DFT results

Ca$_{2}$Ag$_{6}$Ga (space group R$\bar{3}$m) was studied in DFT (r2SCAN), where its nearest neighbours (Ag–Ga) equals 2.67 Å and its nearest neighbours (Ca–Ag) equals 3.15 Å.
Ta$_{4}$CuGe (space group I422) was studied in DFT (r2SCAN), where its nearest neighbours (Cu–Ge) equals 2.51 Å and its nearest neighbours (Ta–Ge) equals 2.67 Å.